With DFT (PBEsol), we obtain for Al2S2Te in I41md a mean high-frequency relative permittivity of 5.954, a direction-averaged n(0) of 2.440 and a Δn (n<sub>e</sub> − n<sub>o</sub>) of -0.060.
With r2SCAN meta-GGA, we obtain for RbScTe<sub>2</sub> (rubidium scandium telluride) in No. 160 a mean high-frequency relative permittivity of 6.858 and a direction-averaged n(0) of 2.619.
Calculations on ZnS in P3m1 (+2.4% biaxial strain in the (0001) plane, other dimensions held) with r²SCAN+D3(BJ) yield a mean high-frequency relative permittivity of 5.409, a direction-averaged n(0) of 2.326 and a Δn (n<sub>e</sub> − n<sub>o</sub>) of -0.011. Experimentally, unstrained ZnS (sphalerite, F-43m) has a refractive index of 2.37 (at 589 nm). Experimentally, unstrained ZnS (wurtzite, P63mc) has a size of the birefringence of 0.004 (single crystal, at 1400 nm). Experimentally, unstrained ZnS (zincblende, F-43m) has an electronic permittivity of 5.35.
With r2SCAN meta-GGA, we obtain for Ca<sub>2</sub>ScNbO<sub>6</sub> (calcium scandium niobium oxide) in No. 225 a mean high-frequency relative permittivity of 4.513, a direction-averaged n(0) of 2.124 and a Δn (n<sub>e</sub> − n<sub>o</sub>) of 0.000.